{"compound": "Ge grain-boundary diffusion in fcc Au along the Σ5 (310)[001] symmetric tilt boundary", "method": "r²SCAN", "remark": "this method missed its lab check", "energy of the segregated solute minus that at its most stable site in bulk Au [eV]": -0.55}